With TM, we obtain for KScBi2O6 [R3] a calculated E_g^dir of 0.640 eV.